Computed values

According to DFT (r2SCAN), Ba2TbSbO6 (space group Fm-3m) has a net spin moment of 0.60 μB per atom.
According to HISS, Ti5WRu6 (space group Immm) has a density of states within about 0.4 eV of the Fermi energy of 0.304 states/eV per atom.
At the DFT (r2SCAN) level, BaSr4Zn (space group P4/mmm) shows a density of states within about 0.4 eV of the Fermi energy of 1.144 states/eV per atom.
At the HSE12 level, iridium-site tin (Sn_Ir) in Cr3Ir (space group Pm-3n) (25% Sn substitution) shows a density of states within about 0.4 eV of the Fermi energy of 0.549 states/eV per atom.
According to DFT (LDA), Ta substituting for Cr in TiCr2 (space group Fd-3m) (1 in 16) has a density of states within about 0.4 eV of the Fermi energy of 0.735 states/eV per atom.
According to DFT (r2SCAN), Ba8Ca (space group I4/mmm) has a unit-cell parameter a of 13.23 Å, a c of 6.573 Å, a calculated density of 3.286 g/cm3, a ⟨dNN⟩ of 4.310 Å and a shortest interatomic distance of 4.291 Å.
At the HISS level, oxygen-site sulfur (S_O) (site 1 of 2) in Ba2CaRuO6 (space group I4/m) (16.7% S substitution) (remark: not the ground state) shows a density of states within about 0.4 eV of the Fermi energy of 0.020 states/eV per atom, a net spin magnetisation per cell of 2 Bohr magnetons and a maximum spin magnetic moment on a single atom of 1.135 Bohr magnetons.
According to DFT (PBEsol), the neutral helium interstitial (He_i) in beta-Hg (32-atom cell, μi = μi(pure element)) has a ΔEf of 0.66 eV.
At the r2SCAN-L level, In2S3 (space group Cmc21) shows a calculated minimum direct energy gap of 1.756 eV. Measurements on In2S3 (β, I41/amd) find a smallest direct gap of 2.03 eV (300 K, optical).
At the SevenNet-0 (machine-learned potential) level, Y3Pt2Ni (space group P4/mmm) shows a bulk modulus K of 100 GPa.
According to HSE12s, a (110)-oriented surface of RhNi4 (space group I4/mmm) (d_slab = 3.6 Å) has a calculated band-gap energy of 0.00 eV.
At the hybrid DFT (HSE06) level, the neutral aluminum self-interstitial (Al_i) in LaIr2Al3 (space group Cmcm) (24-atom simulation cell) shows a density of states within about 0.4 eV of the Fermi energy of 0.334 states/eV per atom.
At the EAM (force field) level, Pt2Pd7 (space group P-31m) shows a Hill-averaged shear modulus GH of 59.54 GPa, a Young's modulus (Voigt–Reuss–Hill average) of 163.5 GPa, a C11 of 315.9 GPa, a C12 of 179.4 GPa, a C13 of 157.9 GPa and a C33 of 311.8 GPa.
At the MACE-MPA-0 (machine-learned potential) level, a neutral oxygen vacancy (V_O) (site 3 of 3) in Ba2LaTi2O7 (space group I4/mmm) (24-atom cell, μi = μi(pure element)) shows a ΔEf of 6.24 eV.
At the DFT (PBEsol) level, Ti4N (space group Pm-3m) shows a density of states within about 0.4 eV of the Fermi energy of 0.984 states/eV per atom, a Hill-averaged shear modulus GH of 90.33 GPa, a Young's modulus (Voigt–Reuss–Hill average) of 230.3 GPa, a C11 of 281.9 GPa, a C12 of 114.9 GPa and a C44 of 95.20 GPa.
According to hybrid DFT (HSE06), oxygen-site fluorine (F_O) in Ti3Cu3O (space group Fd-3m) (1 out of 4) (remark: doubtful: the average over energy may be far from the value at the Fermi level itself, and can even change the other way) has a density of states within about 0.4 eV of the Fermi energy of 0.646 states/eV per atom.